Calculated properties

| Formula | Symmetry | System | Method | Result |
|---|---|---|---|---|
| GaSF | P3m1, No. 156 | 2D slab, 2 layers | rVV10 | cleavage energy 0.83 J/m² |
| Ra2SrPo3 | P-3m1, No. 164 | - | PBEsol | bulk modulus 28 GPa |